DFT results

reaction CoCp(CO)2* → Co(cyclo[CCHCHCHCH])(CO)2* + H* on Co/Si-terminated CoSi(100) / r²SCAN+rVV10//rev-vdW-DF2 (remark: this method puts whole depositions too far uphill; the energy of spin polarization is rev-vdW-DF2's; the slab's lower magnetic state isn't used) / ΔE of reaction with adsorbates at infinite separation: -0.30 eV
OH-terminated a-HfO$_2$ (6.7 groups/nm²) with MoCl$_5$ dissociatively chemisorbed as MoCl$_4$* + Cl*, reaction MoCl4* + H2 → MoHCl3* + HCl, cell footprint 1.19 nm² / HSE06-D3(BJ)//r²SCAN+rVV10 (remark: not checked against measurements; one patch of a glass that a learned potential made) / activation barrier from the adsorbed state: 1.18 eV / transition-state level, with the zero of energy at the separated reactants: 1.12 eV / final-state energy with products adsorbed, relative to reactants at infinite separation: 0.81 eV / reaction energy from the separated reactants to the separated products: 1.29 eV / energy of the separated products relative to the separated reactants, with surface annealing: 1.04 eV / reaction energy for desorption of the gaseous product: 0.47 eV
HfZrO4 [Pc], vacancy of O next to a vacancy of O, polar orthorhombic phase, Hf and Zr in alternate (001) planes, charge +2, on the O site with 2 Hf at 2.04 to 2.13 Å and 1 Zr at 2.17 Å and the O site with 2 Hf at 2.12 to 2.24 Å and 2 Zr at 2.15 to 2.26 Å / DFT (r2SCAN) (remark: such values missed their lab check, which had only other elements) / initial-state shift in Zr 3d core-electron binding energy (ΔCEBE) from its perfect-crystal value, for a single atom 2.9 Å from the defect center: 0.21 eV / initial-state shift in Zr 3d core-electron binding energy (ΔCEBE) from its perfect-crystal value, for a single atom 3.7 Å from the defect center: -0.39 eV / initial-state shift in Zr 3d core-electron binding energy (ΔCEBE) from its perfect-crystal value, for a single atom 3.9 Å from the defect center: 0.27 eV / initial-state shift in Zr 3d core-electron binding energy (ΔCEBE) from its perfect-crystal value, for a single atom 5.8 Å from the defect center: 0.48 eV
gas-phase dissociative ionization e⁻ + CoCp(CO)(N2) → CoCp(N2) + CO⁺ + 2 e⁻ / ωB97M-V//ωB97X-D3(BJ) (remark: not checked against measurements; a ground state's spin is unsure) / thermochemical threshold at 0 K: 15.15 eV
AlN, nitrogen antisite on the aluminum site (N$_{\mathrm{Al}}$), total magnetic moment 1 μB for q = +3 and 0 μB for q = +2, metastable configuration at q = +2 / DD-r²SCAN (remark: such values missed their lab check) / vertical transition energy for radiative electron capture, initial charge state +3: 4.60 eV / vertical optical ionization energy, electron to the conduction band, initial charge state +2: 6.42 eV / E$_{em}$^vert (h⁺ capture, initial q = +2): 0.22 eV / vertical absorption energy for exciting a valence band electron to the defect at charge +3: 2.05 eV
interstitial In solute atom in amorphous Si:H with c_H = 10 at.%, most stable site in each amorphous cell, cell-averaged / DD-PBE0 on r²SCAN geometries (remark: not checked against measurements; a learned potential made the glass; an electronic state is unsure; charge or spin leaves the guest in some cells; inside a band) / transition level ε(+3/+1) measured from the VBM: -0.15 eV
amorphous Si3N4 with 4.3 NH2 and 4.3 NH per nm², N atom (bonded to 2 C, and to Si of the surface) of intact adsorbed pyridine, coverage 0.86 per nm² / r²SCAN ΔSCF on r²SCAN+rVV10 geometries (remark: its lab check passed, but had no case like this; one small patch, and a learned potential made the glass; the surface is metastable, as it has a lower form; less sure, as electrons probably drifted into a level that the hole pulls down) / BE(N 1s) relative to E$_{vac}$ of the surface prior to adsorption (single-line experimental calibration): 404.14 eV / N 1s BE shift from the substrate signal: 3.12 eV / screening component of the substrate-referenced nitrogen 1s binding-energy shift: 0.25 eV
Gd/F co-substituted polar orthorhombic Hf$_{0.5}$Zr$_{0.5}$O$_2$, Gd at 6.25% of the cation sublattice and F at 3.12% of the anion sublattice, zero stress, single Hf$_{15}$Zr$_{15}$Gd$_2$O$_{62}$F$_2$ SQS, single domain, axis 1 ∥ long axis, axis 3 ∥ P (fluorite reference) / r²SCAN+rVV10 (remark: not checked against measurements) / piezoelectric charge constant d33: -2.5 pm/V / piezoelectric charge constant d31: -2.3 pm/V / piezoelectric charge constant d32: -2.4 pm/V / piezoelectric charge constant d15: -2.7 pm/V / piezoelectric charge constant d24: 7.7 pm/V / d$_{33}$,f of a substrate-clamped film along the c axis: -4.09 pm/V
a single Ru adatom on Rh(111) with a quarter monolayer of I / transition-state theory on PBEsol (remark: not checked against measurements; the adatom is metastable, as it's lower once it enters or rearranges the surface; functionals disagree on its spin; the added element's arrangement is assumed; the prefactor is assumed, and may be tenfold off) / jump rate per path along the easiest diffusion direction at 25 °C: 1.3e+09 s⁻¹ / jump rate per path along the easiest diffusion direction at 100 °C: 9.1e+09 s⁻¹ / jump rate per path along the easiest diffusion direction at 250 °C: 8.9e+10 s⁻¹ / jump rate per path along the easiest diffusion direction at 400 °C: 3.3e+11 s⁻¹
CF2 adsorbed on bare NiAl(110), coverage 1.08 per nm², reacted: split into CF (on Al and Ni) and F (on Al), 1 C-F bond opened / rev-vdW-DF2 (remark: the same calculation in r2SCAN+rVV10 missed its lab check; other products may be lower) / adsorption energy with surface reaction, referenced to the gas-phase molecule (exothermic negative): -3.30 eV
the aqueous cleavage of the Ge-Si bond of Ge(OSiH3)3-SiH3 (a cluster model of SiGe under its native oxide) by OH⁻, 3 further explicit waters, etchant at 1 mol/L, associative path / ωB97M-V/SMD//B3LYP-D4 (remark: this method missed its lab check; the change with temperature is unreliable; ωB97M-V's barriers for Ge and SiGe are far above those from measured etch rates) / Gibbs free energy barrier at 80 °C (largest rise from the reactants or any preceding minimum): 105.5 kJ mol⁻¹ / lg(k/s⁻¹) per bond from Eyring theory at 80 °C and c(etchant) = 1 mol/L: -2.7
gas-phase protolysis Ni(tmeda)Cl2 + CH3OH → Ni(tmeda)(CH3O)Cl + HCl, tmeda: tetramethylethylenediamine / collision-limit rate theory on r²SCAN-D4//ωB97X-D3(BJ) (remark: the same calculation in ωB97M-V missed its lab check on rates; no saddle was found, and the real rate may be far lower) / log10 k$_∞$ at 100 °C (upper limit, k$_∞$ in cm³ molecule⁻¹ s⁻¹): -23.5 / log10 k$_∞$ at 200 °C (upper limit, k$_∞$ in cm³ molecule⁻¹ s⁻¹): -20.6 / log10 k$_∞$ at 300 °C (upper limit, k$_∞$ in cm³ molecule⁻¹ s⁻¹): -18.8 / log10 k$_∞$ at 400 °C (upper limit, k$_∞$ in cm³ molecule⁻¹ s⁻¹): -17.5
amorphous In-Zn oxide (In:Zn = 1:3), O atom (bonded to 1 In and 3 Zn; 3.47 Å from the defect) at an O vacancy (charge 0; the missing O was bonded to 1 In and 3 Zn; nearest metals Zn at 1.7 Å, Zn at 1.8 Å, In at 2.0 Å, Zn at 2.4 Å and In at 3.3 Å) / DFT (r2SCAN) (remark: such values missed their lab check; a learned potential made the glass) / C_Q (e²qQ/h) of ¹⁷O: -1.56 MHz / asymmetry parameter η of the electric field gradient tensor: 0.22
alpha-quartz SiO2 [P3221], Ca on Si's site / DFT (r2SCAN) (remark: this charge state isn't settled) / shortest Ca–O bond length, q = 0: 2.15 angstrom / distance of the Ca atom from the lattice site, charge 0: 1.53 angstrom / shortest Ca–O bond length, q = -1: 2.08 angstrom / distance of the Ca atom from the lattice site, charge -1: 0.58 angstrom / shortest Ca–O bond length, q = -2: 2.14 angstrom / distance of the Ca atom from the lattice site, charge -2: 0.29 angstrom
V_O in amorphous In-Ga-Zn-O (In:Ga:Zn = 5:1:6 at. ratio), sample mean, E$_F$ at the conduction-band edge, referenced to ½O$_2$ / DFT (r2SCAN) (remark: a learned potential made the glass; not checked against measurements) / formation energy of the most favorable site in the +2 charge state: 1.57 eV / formation energy of the most favorable site in the 0 charge state: 2.67 eV
4H-SiC [P63mc], interstitial Ni, 4H polytype, neutral, 1e20 defects/cm³ / PBEsol (partly with r²SCAN force constants) + T-matrix and Boltzmann transport (remark: the same calculation in r2SCAN missed its lab check; from a small supercell, whose images affect the defect strongly) / 300 K lattice thermal conductivity k$_{⊥c}$: 192 W/m-K / lattice thermal conductivity along the c axis at 300 K: 167 W/m-K
gaseous CF3CO, name: trifluoroacetyl radical / ωB97M-V without VV10//ωB97X-D3(BJ) (remark: not checked against measurements) / mean electronic polarisability at zero frequency: 4.64 Å^3
adsorbate-free InN(11$\bar{2}$0), reaction Ga (adatom) + In (top layer) → Ga (top layer) + In (adatom) (an adatom's exchange into the top layer), cell cross-section 1.40 nm² parallel to the surface / RPBE//r²SCAN+rVV10 (remark: not checked against measurements) / reaction energy (negative = exothermic): -1.10 eV / reaction energy to the product, at the best site found: -1.14 eV
anatase TiO$_2$ supercell of 16 formula units with 1 Sc and 1 V substituting for Ti, most stable of the configurations tested, unstressed P1 structure, axes as in ideal anatase with a ≤ b, single-domain constant-strain values at 0 K / DFT-PBEsol (remark: the same calculation in r2SCAN+rVV10 missed its lab check; the cell is polar, so this may be a frozen ferroelectric's response) / average static dielectric constant: 52.2 / static relative permittivity along the a axis: 68.4 / static dielectric constant along b: 57.4 / zero-frequency relative permittivity for E ∥ c: 30.8
amorphous InGaZnO4 (cooled at 270 K/ps), O atom (bonded to 1 In, 1 Ga and 2 Zn at 1.88 to 2.18 Å), defect-free, quenched sample 3 / LAK on r²SCAN geometries (remark: such values missed their lab check; a learned potential made the glass) / C_Q (e²qQ/h) of ¹⁷O: 2.27 MHz
bare Mo(110) surface, C atom (in C4H10Ga; bonded to 3 H and C; C-C 1.52 Å) of reacted GaEt3 (split into C4H10Ga (on Mo) and C2H5 (on Mo)), at a coverage of 0.89/nm² / r²SCAN+rVV10 (remark: other products may be lower) / shortest C–H bond length: 1.09 angstrom / largest bond length d(C–H): 1.10 angstrom / height z (z = 0 at the top heavy atom of the adsorbate-free surface): 3.5 angstrom
(32$\bar{5}$1) twin interface in Ru (hcp) / DFT-PBEsol (remark: the same calculation in r2SCAN missed its lab check) / specific grain boundary energy: 2.137 J m⁻²
homogeneous gas reaction in which SiCl(CH$_3$)$_3$ and Zn(C$_2$H$_5$)$_2$ swap ligands to yield Si(CH$_2$CH$_3$)(CH$_3$)$_3$ and Zn(C$_2$H$_5$)Cl / ωB97X-D3(BJ) / bond length r(Si–Cl) (reactant 1, reacting bond): 2.08 angstrom / Mayer bond order of the reacting Si-Cl bond in the first reactant: 1.09 / Si Hirshfeld charge (first reactant): 0.39 e / Zn–C bond length (reacting bond, second reactant): 1.96 angstrom / Zn–C Mayer bond order in the second reactant (reacting bond): 0.97 / Hirshfeld charge on Zn in the second reactant: 0.48 e
hydroxylated α-Al2O3(0001), with 5.1 terminal OH and 5.1 bridging OH per nm², reaction O-H* + SiMe3(NMe2) → O-SiMe3* + HNMe2 (first ligand exchange), cell cross-section 1.37 nm² parallel to the surface / r²SCAN+rVV10 (remark: this method missed its lab check on barriers) / activation energy from the adsorbed state: 0.76 eV / ΔE‡ measured from the infinitely separated reactants: 0.06 eV / ΔE‡_rev (adsorbed products): 1.39 eV